First-principles data

Within r2SCAN+U+rVV10, monoclinic Li2MnF4 (lithium manganese fluoride) in C2/c (remark: the magnetic order is undecided) is found to have a maximum local moment m_max of 4.21 μ_B, a spontaneous magnetization of 0.78 T and an energetic preference for ferromagnetism over the lowest-lying alternative ordering of 0.0 meV per magnetic atom.
NaLiTe in Pnma was studied in DFT-HSE06, where its calculated energy gap equals 3.23 eV.
Within DFT-PBEsol, monoclinic LaB2O4Cl in C2 is found to have a net magnetization of 0.00 μ_B/atom.
orthorhombic HgCuSeI in Pna21 was studied in r2SCAN+rVV10, where its net magnetization equals 0.00 μ_B/atom.
BiAsO3 in P-1 was studied in DFT-HSE06, where its calculated minimum direct band gap equals 3.23 eV.
NaZnP in P4/nmm was studied in DFT-HSE06, where its calculated energy gap equals 1.75 eV.
Within r2SCANh, corundum-type lutetium sulfide is found to have a formation enthalpy of -2.36 eV/atom.
Within r2SCAN+U, rhombohedral Cs2Co2O5 (cesium cobalt oxide) in R3m is found to have a volume of 21.3 Å3/atom.
Within DFT-r2SCAN, orthorhombic MgClO6 in F222 is found to have a formation enthalpy of -0.55 eV/atom.
Within DFT-HSE06, monoclinic KLaZr2S6 (potassium lanthanum zirconium sulfide) in C2/m is found to have a calculated minimum direct band gap of 2.94 eV.
Within r2SCAN+rVV10, cubic KIn3Br4 (potassium indium bromide) in Pm-3m is found to have a ρ_calc of 4.17 g/cm^3, an E_compound − E_competing phases of 53 meV/atom and an E_coh per atom of 2.85 eV/atom.
cubic ScCsSiO4 in F-43m was studied in DD-r2SCANH with spin-orbit coupling, where its calculated energy gap equals 7.96 eV.